Formula  Symmetry  Functional  Result
YSbAt6  C2, monoclinic  r2SCAN+rVV10  Y 4d electron count per atom (filled states) 1.8; DOS-weighted average of E − E_VBM over occupied Y 4d states -2.18 eV; Sb 5s electron count per atom (filled states) 2.0; DOS-weighted average of E − E_VBM over occupied Sb 5s states -8.32 eV; Sb 5p electron count per atom (filled states) 2.5; DOS-weighted average of E − E_VBM over occupied Sb 5p states -3.43 eV
La5Ni2Sb  I4/mcm, tetragonal  DFT-r2SCAN  Sb 5s electron count per atom (filled states) 1.5; EF-referenced center of mass of the occupied Sb 5s partial DOS -9.46 eV; Sb 5p electron count per atom (filled states) 3.7; EF-referenced center of mass of the occupied Sb 5p partial DOS -2.75 eV
CuZnSe2  R3m, rhombohedral  DFT-r2SCAN  Cu 3d electron count per atom (filled states) 9.6; EF-referenced center of mass of the occupied Cu 3d partial DOS -2.32 eV; Zn 3d electron count per atom (filled states) 10; EF-referenced center of mass of the occupied Zn 3d partial DOS -6.57 eV; Se 4p electron count per atom (filled states) 4.9; EF-referenced center of mass of the occupied Se 4p partial DOS -2.80 eV
NbF5  Pnma, orthorhombic  r2SCAN+rVV10  Nb 4d electron count per atom (filled states) 2.2; DOS-weighted average of E − E_VBM over occupied Nb 4d states -2.88 eV; F 2p electron count per atom (filled states) 5.4; DOS-weighted average of E − E_VBM over occupied F 2p states -1.45 eV
C9H6N2O3  P21/c  r2SCAN+rVV10  N 2p electron count per atom (filled states) 2.0; DOS-weighted average of E − E_VBM over occupied N 2p states -7.69 eV
LiLaSnTe3  P2_1/m, monoclinic  r2SCAN+rVV10  La 5d electron count per atom (filled states) 1.9; La 4f electron count per atom (filled states) 0.2; DOS-weighted average of E − E_VBM over occupied La 4f states -1.68 eV; Sn 5s electron count per atom (filled states) 1.9; DOS-weighted average of E − E_VBM over occupied Sn 5s states -5.92 eV; Sn 5p electron count per atom (filled states) 1.9
MgAlGe  Pnma, orthorhombic  DFT-r2SCAN  Al 3p electron count per atom (filled states) 2.2; EF-referenced center of mass of the occupied Al 3p partial DOS -5.00 eV; Ge 4s electron count per atom (filled states) 1.5; EF-referenced center of mass of the occupied Ge 4s partial DOS -8.96 eV; Ge 4p electron count per atom (filled states) 3.5; EF-referenced center of mass of the occupied Ge 4p partial DOS -3.80 eV
BaTa2O6  Pbam, orthorhombic  DFT-r2SCAN  Ba 5p electron count per atom (filled states) 5.9; DOS-weighted average of E − E_VBM over occupied Ba 5p states -10.42 eV; Ta 5d electron count per atom (filled states) 2.3; DOS-weighted average of E − E_VBM over occupied Ta 5d states -3.80 eV; O 2p electron count per atom (filled states) 5.0; DOS-weighted average of E − E_VBM over occupied O 2p states -2.41 eV
La3Rh7P4  C2/m  DFT-r2SCAN  P 3p electron count per atom (filled states) 3.5; EF-referenced center of mass of the occupied P 3p partial DOS -4.56 eV
PbC4N6  Pnma, orthorhombic  DFT-r2SCAN  Pb 6s electron count per atom (filled states) 1.9; DOS-weighted average of E − E_VBM over occupied Pb 6s states -5.42 eV; Pb 6p electron count per atom (filled states) 0.9; DOS-weighted average of E − E_VBM over occupied Pb 6p states -4.44 eV; C 2p electron count per atom (filled states) 2.1; DOS-weighted average of E − E_VBM over occupied C 2p states -4.79 eV
Sr2Au4InGe3  P-4m2, tetragonal  DFT-r2SCAN  Au 5d electron count per atom (filled states) 9.6; EF-referenced center of mass of the occupied Au 5d partial DOS -5.03 eV; In 5s electron count per atom (filled states) 1.4; EF-referenced center of mass of the occupied In 5s partial DOS -5.61 eV; In 5p electron count per atom (filled states) 2.3; EF-referenced center of mass of the occupied In 5p partial DOS -3.29 eV
SrY3Co  Pm-3m, cubic  DFT-r2SCAN  Y 4d electron count per atom (filled states) 2.1; EF-referenced center of mass of the occupied Y 4d partial DOS -1.34 eV; Co 3d electron count per atom (filled states) 8.0; EF-referenced center of mass of the occupied Co 3d partial DOS -1.93 eV
UPuFeRu  F-43m  DFT-r2SCAN  U 6d electron count per atom (filled states) 3.0; EF-referenced center of mass of the occupied U 6d partial DOS -2.61 eV; U 5f electron count per atom (filled states) 2.9; EF-referenced center of mass of the occupied U 5f partial DOS -1.33 eV; Pu 6d electron count per atom (filled states) 2.8; EF-referenced center of mass of the occupied Pu 6d partial DOS -2.51 eV
La3Mg2Sb3O14  R-3m, rhombohedral  DFT-r2SCAN  Sb 5p electron count per atom (filled states) 1.1; DOS-weighted average of E − E_VBM over occupied Sb 5p states -4.13 eV; O 2p electron count per atom (filled states) 5.0; DOS-weighted average of E − E_VBM over occupied O 2p states -1.63 eV
Y3ScZn2  P4/mmm, tetragonal  DFT-r2SCAN  Y 4d electron count per atom (filled states) 2.4; EF-referenced center of mass of the occupied Y 4d partial DOS -1.38 eV; Sc 3d electron count per atom (filled states) 1.7; EF-referenced center of mass of the occupied Sc 3d partial DOS -0.76 eV; Zn 3d electron count per atom (filled states) 9.9; EF-referenced center of mass of the occupied Zn 3d partial DOS -7.16 eV
BaCaCuF6  Imma, orthorhombic  r2SCAN+U  Ba 5p electron count per atom (filled states) 6.0; DOS-weighted average of E − E_VBM over occupied Ba 5p states -10.41 eV; Cu 3d electron count per atom (filled states) 9.1; DOS-weighted average of E − E_VBM over occupied Cu 3d states -2.87 eV; F 2p electron count per atom (filled states) 5.8; DOS-weighted average of E − E_VBM over occupied F 2p states -3.01 eV
C5H6OS2  P21/c  r2SCAN+rVV10  S 3p electron count per atom (filled states) 3.9; DOS-weighted average of E − E_VBM over occupied S 3p states -3.51 eV
RbNaTiO3  C2/c, monoclinic  DFT-r2SCAN  Rb 4p electron count per atom (filled states) 6.0; DOS-weighted average of E − E_VBM over occupied Rb 4p states -9.31 eV; Ti 3d electron count per atom (filled states) 2.1; DOS-weighted average of E − E_VBM over occupied Ti 3d states -2.26 eV; O 2p electron count per atom (filled states) 5.0; DOS-weighted average of E − E_VBM over occupied O 2p states -1.49 eV
Sc5Co2As  I4/mcm  DFT-r2SCAN  As 4p electron count per atom (filled states) 4.1; EF-referenced center of mass of the occupied As 4p partial DOS -3.65 eV
Sr2CaWO6  Fm-3m, cubic  DFT-r2SCAN  W 5d electron count per atom (filled states) 3.0; DOS-weighted average of E − E_VBM over occupied W 5d states -4.17 eV; O 2p electron count per atom (filled states) 5.1; DOS-weighted average of E − E_VBM over occupied O 2p states -1.97 eV
SrPd2S4  P2_1/m, monoclinic  DFT-r2SCAN  Pd 4d electron count per atom (filled states) 8.9; DOS-weighted average of E − E_VBM over occupied Pd 4d states -2.51 eV; S 3p electron count per atom (filled states) 4.6; DOS-weighted average of E − E_VBM over occupied S 3p states -3.14 eV
Fe14IrGa  Cmmm  DFT-r2SCAN  Fe 3d electron count per atom (filled states) 6.7; EF-referenced center of mass of the occupied Fe 3d partial DOS -2.50 eV; Ir 5d electron count per atom (filled states) 8.1; EF-referenced center of mass of the occupied Ir 5d partial DOS -3.53 eV; Ga 4s electron count per atom (filled states) 1.3; EF-referenced center of mass of the occupied Ga 4s partial DOS -7.80 eV
La2Ir2Ge  C2/c  DFT-r2SCAN  La 5d electron count per atom (filled states) 2.1; EF-referenced center of mass of the occupied La 5d partial DOS -2.83 eV; La 4f electron count per atom (filled states) 0.2; EF-referenced center of mass of the occupied La 4f partial DOS -2.15 eV; Ir 5d electron count per atom (filled states) 8.0; EF-referenced center of mass of the occupied Ir 5d partial DOS -2.74 eV
C19H11F3FeO4  P-1, triclinic  r2SCAN+rVV10  O 2p electron count per atom (filled states) 4.4; DOS-weighted average of E − E_VBM over occupied O 2p states -5.95 eV; F 2p electron count per atom (filled states) 5.1; DOS-weighted average of E − E_VBM over occupied F 2p states -6.40 eV
Rb3TlPu2Te6  C2/m, monoclinic  r2SCAN+rVV10  Pu 5f electron count per atom (filled states) 5.2; DOS-weighted average of E − E_VBM over occupied Pu 5f states -1.47 eV; Te 5s electron count per atom (filled states) 1.7; DOS-weighted average of E − E_VBM over occupied Te 5s states -10.06 eV; Te 5p electron count per atom (filled states) 4.5; DOS-weighted average of E − E_VBM over occupied Te 5p states -1.59 eV
K2TlAgF6  P2_1/c, monoclinic  DFT-r2SCAN  Ag 4d electron count per atom (filled states) 9.9; DOS-weighted average of E − E_VBM over occupied Ag 4d states -0.93 eV; F 2p electron count per atom (filled states) 5.7; DOS-weighted average of E − E_VBM over occupied F 2p states -3.59 eV
Ag5Au4Ga  P-1, triclinic  DFT-r2SCAN  Ga 4p electron count per atom (filled states) 2.5; EF-referenced center of mass of the occupied Ga 4p partial DOS -3.82 eV
Sr3LaCu4O8  Pmc21  r2SCAN+U  La 5d electron count per atom (filled states) 1.2; DOS-weighted average of E − E_VBM over occupied La 5d states -3.22 eV; La 4f electron count per atom (filled states) 0.2; DOS-weighted average of E − E_VBM over occupied La 4f states -2.26 eV; Cu 3d electron count per atom (filled states) 9.3; DOS-weighted average of E − E_VBM over occupied Cu 3d states -3.56 eV
AuZn5Ga2  Cm, monoclinic  DFT-r2SCAN  Au 5d electron count per atom (filled states) 9.7; EF-referenced center of mass of the occupied Au 5d partial DOS -5.17 eV; Zn 3d electron count per atom (filled states) 10; EF-referenced center of mass of the occupied Zn 3d partial DOS -7.77 eV; Ga 4s electron count per atom (filled states) 1.6; EF-referenced center of mass of the occupied Ga 4s partial DOS -6.53 eV
Sc6As2SeS3  C2/m  DFT-r2SCAN  Se 4p electron count per atom (filled states) 4.8; EF-referenced center of mass of the occupied Se 4p partial DOS -4.90 eV; S 3p electron count per atom (filled states) 4.8; EF-referenced center of mass of the occupied S 3p partial DOS -5.59 eV
TlCuZrS3  Cmcm, orthorhombic  DFT-r2SCAN  S 3p electron count per atom (filled states) 4.7; DOS-weighted average of E − E_VBM over occupied S 3p states -3.28 eV
Y6SbAs3Se2  C2/m, monoclinic  r2SCAN+rVV10  Y 4d electron count per atom (filled states) 2.0; Sb 5s electron count per atom (filled states) 1.5; EF-referenced center of mass of the occupied Sb 5s partial DOS -9.78 eV; Sb 5p electron count per atom (filled states) 3.9; EF-referenced center of mass of the occupied Sb 5p partial DOS -2.78 eV; As 4s electron count per atom (filled states) 1.5